Computed values

Task: estimate the mBEEF result for Zr3TiMo4Ge4 in Pm (remark: doubtful: it includes the strain energy of another functional's geometry).
Answer: mixing energy relative to ZrMoGe and TiMoGe in the Pnma structure 7.739 meV atom⁻¹